DFT results

According to r2SCAN+D4, LiSb5Te2 (R-3m) has a formation energy per atom of -0.17 eV atom⁻¹.

At the r2SCAN+rVV10 level, LiZnSnSbO6 (Pnn2) shows a bulk modulus K of 153 GPa.

At the r2SCAN+rVV10 level, Ac3GaN4 (Pnma) shows an atomic volume of 17.4 Å³/atom.

According to HSE06 hybrid DFT, Hf<sub>2</sub>B<sub>2</sub>O<sub>7</sub> (Pnma) has an atomic volume of 9.7 Å³/atom.

According to HSE06 hybrid DFT, Ru2NbAl (Fm-3m) has a calculated band gap E<sub>g</sub> of 0.19 eV.

According to r2SCAN+rVV10, the (100) surface of TlBaBiTeO6 (P4/nmm) (remark: perhaps lowered by a distortion) has an E<sub>surf</sub> of 0.79 J/m^2.

According to r2SCAN meta-GGA, Ti<sub>3</sub>Pt<sub>25</sub> (P2/m) has a mass per unit volume of 19.57 g/cm³, a cohesive energy per atom of 6.00 eV atom⁻¹ and a DOS(E<sub>F</sub>) of 0.994 per eV per atom.

According to HSE06 hybrid DFT, ordered Cd<sub>0.5</sub>Zn<sub>0.5</sub>O (Pmc2<sub>1</sub>) has a net magnetization of 0.00 Bohr magnetons per atom.

At the r2SCAN meta-GGA level, Ba<sub>2</sub>BiNbO<sub>6</sub>(10-14) (R-3) shows an E<sub>surf</sub> of 0.64 J/m^2.

According to r2SCAN meta-GGA, Co<sub>3</sub>Rh<sub>8</sub>Ge<sub>4</sub> (P4/mmm) has a net magnetization of 0.52 Bohr magnetons per atom.

At the r2SCAN meta-GGA level, AlRhF<sub>6</sub> (R32) shows a formation energy per atom of -2.81 eV atom⁻¹.

According to r2SCAN+rVV10, RaLaTi<sub>2</sub>O<sub>6</sub> (Pm-3m) has a calculated band gap E<sub>g</sub> of 0.00 eV.